Ta2Ga (I4/mcm)
functional: DFT (r2SCAN)
bulk modulus: 204 GPa